r²SCAN+U run on BaCoCm₂O₅ [Immm, #71] finished: formation energy per atom = -2.95 eV atom⁻¹
DFT-r2SCAN run on SnIr₃Ca₂ [R-3m, #166] finished: formation energy per atom = -0.52 eV atom⁻¹